Task: estimate the GFN1-xTB (tight binding) result for B substituting for Si (site 2 of 5) in CSi5 (P3m1) (1 in 20).
Answer: density of states within about 0.4 eV of the Fermi energy 0.147 states/eV per atom

Q: What does r2SCAN+D3(BJ) give for a neutral vacant Br site in SiS2-type BeBr₂ (30-atom cell)?
A: The total magnetization of the cell is 1 μB and the maximum local spin moment is 0.143 μB.

Q: What does r2SCAN meta-GGA give for a free-standing 2D crystal of ordered In₀.₅Ga₀.₅Se (Cm) (1 layer)?
A: The effective mass of electrons is 0.17 m₀.

Task: estimate the rev-vdW-DF2 result for Bi substituting for Sn in Sn2GeSe6 (P-3m1) (1 in 8).
Answer: ΔE_sub 0.86 eV

Q: What does GGA-PBE give for the (010) face of VSn₂ (Fddd) (4.7 Å film)?
A: The specific surface energy is 0.88 J m⁻².

Task: estimate the PET-OMat-S+D3(BJ) (machine-learned potential) result for Hf substituting for Y in YLuO3 (P3m1) (1 in 6).
Answer: ΔE_sub 1.08 eV

Task: estimate the GGA-PBEsol result for neutral antisite Te on the Ge sublattice (site 2 of 2) in SnGe₂SeTe₂ (Cm) (24-atom cell).
Answer: calculated energy gap between occupied and unoccupied states 0.000 eV

Task: estimate the GGA-PBE result for Si5Ge3 (P-43m).
Answer: ΔE_f 0.02 eV atom⁻¹

Q: What does GGA-PBE give for the (100) face of HfGeO₄ (I4̄m2) (5.8 Å film)?
A: The E_vac − E_CBM is 3.98 eV.

Task: estimate the GGA-PBE result for Pt₁₀GaAlP₂ (Pmmm).
Answer: density of states within about 0.4 eV of the Fermi energy 0.208 states/eV per atom

Task: estimate the MS2 result for VB₂ (Cmmm).
Answer: density of states within about 0.4 eV of the Fermi energy 0.388 states/eV per atom

Task: estimate the GGA-PBEsol result for Br at the Se position in a sheet of WSe₂ (1 in 24).
Answer: a-axis length 3.267 angstrom, z_max − z_min of the atomic positions 3.455 angstrom, average nearest-neighbor distance at the 3-coordinate dopant site 2.615 angstrom and relative change in area per atom -0.341 %

Q: What does GGA-PBEsol give for a neutral vacant O site (4-fold site) in KLaHf₂O₆ (I4̄2m) (40-atom cell)?
A: The maximum host-atom displacement is 0.247 angstrom.

Q: What does DFT-LDA give for Pb at the Al position in Ti₃AlC (Pm3̄m) (25% Pb)?
A: The density of states within about 0.4 eV of the Fermi energy is 0.813 states/eV per atom.

Q: What does HSE06 hybrid DFT give for a free-standing 2D crystal of ordered Al₀.₇₅Ga₀.₂₅N?
A: The calculated energy gap is 3.91 eV.

Task: estimate the rigid-ion Morse (force field) result for Zn₂SnSiO₆ (R3).
Answer: aggregate shear-wave velocity V_S 3.906 km/s and Debye temperature (elastic) 606.3 K